## HfAg2Zn9 [R-3m]
DFT-r2SCAN results
interband ε2 (3 eV): 25
interband ε2 (5 eV): 5.6

## LiPd3Al [Cmcm]
DFT-r2SCAN results
colour CIELAB (L*): 80
colour CIELAB (a*): 4
colour CIELAB (b*): 6
colour CIELAB (C*): 7

## GaPd3Ca2Si4 [P-4m2]
DFT-r2SCAN results
resistivity times mean free path along worst axis: 21.7 ×10⁻¹⁶ Ω m²

## Al3Tl2RbF12 [R-3m]
DFT-r2SCAN results
calculated least direct gap: 6.16 eV
calculated band gap with spin-orbit coupling: 5.82 eV

## FeHfMgSc [P4mm]
DFT-r2SCAN results
resistivity times mean free path along worst axis: 27.8 ×10⁻¹⁶ Ω m²
spin polarisation of current: 79 %

## Ag2RbAsS4 [I222]
r2SCAN+rVV10 results
field gradient Vzz (As): -1.02 ×10²¹ V/m²
field gradient's asymmetry (As): 0.75
quadrupole coupling size (As): 7.65 MHz
highest NQR line (As): 4.17 MHz
field gradient Vzz (S): 20.6 ×10²¹ V/m²
field gradient's asymmetry (S): 0.54

## TiBi2O5 [Pnma]
DFT-r2SCAN results
nearest neighbours (Ti–O): 1.77 Å
nearest neighbours (Bi–O): 2.15 Å

## L12 GaFe3 [Pm-3m]
DFT-r2SCAN results
interband ε2 (3 eV): 14
interband ε2 (5 eV): 6.6

## Bi2Ag3Pd4 [P-3m1]
DFT-r2SCAN results
states at the Fermi level per eV per atom of its element (Pd 4d): 0.26
states at the Fermi level per eV per atom of its element (Ag 4d): 0.050
states at the Fermi level per eV per atom of its element (Bi 6s): 0.053
states at the Fermi level per eV per atom of its element (Bi 6p): 0.50

## CsSi [P-43n]
r2SCAN + spin-orbit coupling results
valence spin splitting: 0.00 meV
conduction spin splitting: 0.00 meV

## YAgS2 [P3m1]
r2SCAN shifted to the HSE06 gap results
onset of direct absorption at 1 per μm: 3.33 eV
calculated onset above band gap: 0.20 eV
onset of direct absorption at 10 per μm: 3.68 eV
direct absorption at 589 nm: 0.00 per μm
efficiency of an ideal solar cell 0.5 μm thick by direct absorption: 2.0 %

## GdLiFr2I6 [Fm-3m], 155Gd Mössbauer spectroscopy
r2SCAN+rVV10 results
isomer shift against a source in SmPd3 (Gd): 0.54 mm/s
quadrupole coupling (Gd): 0.00 mm/s

## FeNi9Si2 [P4/mmm]
DFT-r2SCAN results
colour CIELAB (L*): 86
colour CIELAB (a*): 0.00
colour CIELAB (b*): 4
colour CIELAB (C*): 4

## ZnRhNiLa [R3m]
DFT-r2SCAN results
shear modulus: 30.3 GPa
Young's modulus: 79.9 GPa
Poisson ratio: 0.32
density: 7.91 g/cm³
hydrostatic bulk modulus: 72.7 GPa
universal anisotropy index: 1.5

## Mo4V8Ga3S24 [P1]
DFT-r2SCAN results
mean Bader basin volume (Ga): 12.5 Å³
mean Bader basin volume (V): 9.1 Å³
mean Bader basin volume (Mo): 13.1 Å³
mean Bader basin volume (S): 22.0 Å³

## Zn2Rh4HfGe [P4/mmm]
DFT-r2SCAN results
shear modulus: 78.0 GPa
Young's modulus: 208 GPa
Poisson ratio: 0.33
density: 11.6 g/cm³
hydrostatic bulk modulus: 207 GPa
universal anisotropy index: 0.79

## HgTlNaF6 [P42nm]
DFT-r2SCAN results
electrons per atom (filled shells, Tl 6s): 0.6
band centre from the valence band top (filled shells, Tl 6s): -5.17 eV
electrons per atom (filled shells, Tl 6p): 0.5
band centre from the valence band top (filled shells, Tl 6p): -2.91 eV
electrons per atom (filled shells, Hg 5d): 9.9
band centre from the valence band top (filled shells, Hg 5d): -3.49 eV

## SnMgSr [Pnma]
DFT-r2SCAN results
states at the Fermi level: 0.018 per eV per atom

## Ru2NiY4 [R-3m]
DFT-r2SCAN results
interband ε2 (0.5 eV): 54
interband ε2 (0.75 eV): 57
interband ε2 (1 eV): 43
interband ε2 (1.25 eV): 31
interband ε2 (1.5 eV): 25
interband ε2 (2 eV): 16

## YSrBS4 [P21/m]
DFT-r2SCAN results
electron density of states mass: 0.88 m_e
effective density of conduction states at 300 K: 2.1e+19 per cm³
distance to the next conduction band: 1.01 eV
hole mass: 0.79 m_e
hole density of states mass: 1.2 m_e
effective density of valence states at 300 K: 3.2e+19 per cm³

## In5CuS8 thiospinel
DFT-r2SCAN results
distance to the next valence band: 0.00 eV

## Pu3RbI8 [R-3m]
r2SCAN+rVV10 results
field gradient Vzz (Rb): 1.43 ×10²¹ V/m²
field gradient's asymmetry (Rb): 0.00
quadrupole coupling size (Rb): 4.60 MHz
highest NQR line (Rb): 2.30 MHz

## Ba3Ag4Bi4 [Immm]
r2SCAN+rVV10 results
unscreened plasma energy of free electrons: 2.07 eV
least unscreened plasma energy over polarisations: 0.68 eV
lowest plasmon: 10.39 eV
sunlight absorbed by an opaque piece: 55 %
daylight through a 10 nm film: 20 %
width of hyperbolic range: 0.21 eV

## Ca2RuSn2 [C2/m]
DFT-r2SCAN results
mean Bader basin volume (Ca): 15.5 Å³
mean Bader basin volume (Ru): 26.6 Å³
mean Bader basin volume (Sn): 35.5 Å³